DFT results

Calculations on an O atom (bonded to 1 In, 1 Ga and 2 Zn; 3.52 Å from the defect) at an O vacancy (charge 0; the missing O was bonded to 2 In and 1 Zn; nearest metals Zn at 1.7 Å, In at 1.8 Å, In at 2.2 Å, Zn at 2.7 Å and Zn at 3.1 Å) in InGaZnO4 in the amorphous phase with r2SCAN (remark: not checked against measurements; a learned potential made the glass; with the core hole its sign may differ) yield an O 1s binding energy shift in the initial-state approximation, relative to the O mean in the pristine film of 0.45 eV and an O 1s BE shift (initial state only, same atom, defective minus pristine) of -0.13 eV.